bare (10-10) facet of hexagonal wurtzite ZnO, surface Zn atom (bonded to 3 O; 0.3 Å below the surface's top heavy atom; one of 8 alike) by r2SCAN ΔSCF on r2SCAN+rVV10 geometries -> ΔEB(Zn 2p3/2) relative to the substrate line 0.82 eV, ΔBE_initial(Zn 2p3/2) vs. substrate peak 0.80 eV, screening component of the substrate-referenced zinc 2p3/2 binding-energy shift 0.02 eV
bare a-InGaZnO4, surface Zn atom (bonded to 4 O; 1.6 Å below the adsorbate-free surface's top heavy atom) beside reacted Ta(NMe2)5 (split into C8H24N4Ta (on Ga and O) and C2H6N (on Ga)), coverage 0.86 per nm² by HSE06 ΔSCF on r2SCAN+rVV10 geometries (remark: its lab check passed, but had no case like this; one small patch, and a learned potential made the glass; other products may be lower) -> ΔEB(Zn 2p3/2) relative to the substrate line -0.12 eV
bare CoSi2(111) slab whose topmost trilayer is Si–Co–Si, Zn atom (in CH3Zn; bonded to C, and to Co of the surface) of reacted ZnMe2 (split into CH3Zn (on Co) and CH3 (on Si)), coverage 0.91 per nm² by RPBE ΔSCF on r2SCAN+rVV10 geometries (remark: not checked against measurements; other products may be lower) -> core-level Zn 2p3/2 binding-energy shift (relative to Zn bonded to 2 C in gaseous ZnMe2, after adding the adsorbate-free surface's work function) -2.27 eV
bare Mo(110), Zn atom (bonded to 4 Mo of the surface) of the adsorbed product of the step ZnEt* → Zn* + Et* (earlier: ZnEt2 dissociates at its bond to Et), coverage 0.89 per nm² by PBEsol ΔSCF on r2SCAN+rVV10 geometries (remark: not checked against measurements; the product may have lower forms) -> core-level Zn 2p3/2 binding-energy shift (relative to Zn bonded to 2 C in gaseous ZnEt2, after adding the adsorbate-free surface's work function) -2.48 eV